- low quartz (SiO₂), Sr replacing Si: DD-RSH-CAM (remark: this charge state isn't settled) nearest-neighbor Sr-O distance (charge state 0) 2.25 Å, Δr(Sr) from the lattice site, q = 0 1.54 Å, nearest-neighbor Sr-O distance (charge state -1) 2.18 Å, Δr(Sr) from the lattice site, q = -1 1.40 Å, nearest-neighbor Sr-O distance (charge state -2) 2.23 Å, Δr(Sr) from the lattice site, q = -2 0.36 Å
- gas-phase dissociation Ti(SiH3)(OMe)3 → Ti(OMe)3 + SiH3: ωB97M-V//ωB97X-D3(BJ) (remark: not checked against measurements) ΔE_diss(0 K) 1.97 eV